Calculated properties

zircon (ZrSiO₄), pair made of La incorporated on the Zr sublattice and Y incorporated on the Zr sublattice, charge 0, spin 1, about C1 symmetry, nucleus: O with 1 Si at 1.60 Å, 1 Y at 2.29 Å and 1 La at 2.40 Å, 5.61 Å from the atom with the most spin | HSE (remark: the defect's images may have set the spin's place) | oxygen-17 hyperfine interaction tensor eigenvalue closest to zero: 19.9 MHz | ¹⁷O HFC principal value A_ii (second largest in magnitude): 20.4 MHz | oxygen-17 hyperfine interaction tensor eigenvalue farthest from zero: -68.3 MHz | core correction A_1c to the ¹⁷O Fermi-contact hyperfine coupling: 25.0 MHz
isolated Co adatom on one Rh layer pseudomorphic with Cu(111) | RPBE (remark: not checked against measurements; the added element's arrangement is assumed) | lowest hopping diffusion barrier: 0.196 eV
rearranged form of amorphous Al2O3 with OH, after replacing 3.6 OH per nm² by Cl, reaction OH(surface) + 1/2 Cl2(g) → Cl(surface) + 1/2 O2(g) + 1/2 H2(g), 1.11 nm² cell | HSE06//r2SCAN+rVV10 (remark: not checked against measurements; a rebuilt layer, which a real surface needn't reach; one patch of a glass that a learned potential made) | cumulative average reaction energy up to this coverage, starting from zero: 1.42 eV
m-hafnium oxide, pair made of In incorporated on the Hf sublattice and a H interstitial defect, overall spin moment 0 μB when the defect charge is 0, 1 μB when it is -1 | HISS (remark: one charge is never the lowest (negative U); such values missed their lab check) | vertical optical ionization energy, electron to the conduction band, initial charge state -1: 1.34 eV